We ran HSE06 + Boltzmann transport with a constant mean free path on Ni2Zn3Ge in Fd-3m (r2SCAN structure) (remark: the same calculation in r2SCAN missed its lab check) and found that its apparent carrier concentration from the magnitude of the mean Hall coefficient at 295 K is 2.91 ×10²² cm⁻³ and its Hall mobility per nm of mean free path at 295 K is 1.62 cm²/(V s).